Computed values

Crystal & System & Theory & Remark & Relative weight of the specified vibration in the band [%] \\
\hline
β-Si3N4(0001) with 6.0 NH2 and 6.0 NH per nm² & band of the rock of NH2 bonded to Si (mixed with the bend of NH bonded to two Si; the lower in wavenumber of 2 such; one mode per cell) at the reacting site before the step N-MoF5* + N2H4 → N-MoF4(NHNH2)* + HF (earlier: MoF6 binds at N-H and loses F as HF; one surface proton had also moved), 1.5 nm² cell & r2SCAN+rVV10 & - & 63 \\
otherwise H-terminated Si(001)-2×1 & band of the Si-Ge stretch of GeH3 bonded to Si (mixed with the motion of the slab's own bonds; one mode per cell) at the reacting site after the step Ge2H6(g) → GeH3* + GeH3* (at the two atoms of one dimer (bare Si and bare Ge)), 2.4 nm² supercell & r2SCAN+rVV10 & the product may have lower forms; less sure, as it couples to atoms that were held & 63 \\
Q³ α-cristobalite SiO$_{2}$(101) surface (4.9 SiOH nm⁻²) & band of the torsion of OH bonded to Si (one mode per cell) at the reacting site after the step O-Ru(C5H5)* + H2O → O-Ru(OH)* + CpH (earlier: RuCp2 binds at O-H and loses Cp as CpH), 1.6 nm² supercell & r2SCAN+rVV10 & the product may have lower forms & 64 \\
bare Ru(0001) & band of the bend of CH bonded to two C and Ru (the 4th highest in wavenumber of 4 such; 2 modes per cell) at the reacting site after the step Cu(acac)2 → Cu(acac)* + acac*, 1.0 nm² cell & r2SCAN+rVV10 & the product may have lower forms & 50 \\
pristine Mo(110) & band of the antisymmetric stretch of H bonded to Mo and Si (mixed with the symmetric stretch of H bonded to Mo and Si; one mode per cell) at the reacting site before the step SiH2* → SiH* + H* (earlier: SiH4 dissociates at its bond to H, then the fragment gives H to the face), 1.1 nm² supercell & r2SCAN+rVV10 & - & 61 \\